DFT results

ωB97M-V/SMD//B3LYP-D4 with no outer waters gives the aqueous species GeCl4(OH)2²⁻ (octahedral, S = 0) a lowest Wiberg bond order from Ge to Cl of 0.49, a highest Wiberg bond order from Ge to Cl of 0.60 and a Wiberg bond order from Ge to hydroxide of 0.66.